{"compound": "InSc2Sb", "space_group": "R-3m, No. 166", "method": "MACE-MPA-0 (machine-learned potential)", "E_f [eV atom⁻¹]": -0.52}
{"compound": "Al4SbAs3", "space_group": "P21", "method": "MS1", "E_f [eV atom⁻¹]": -0.33}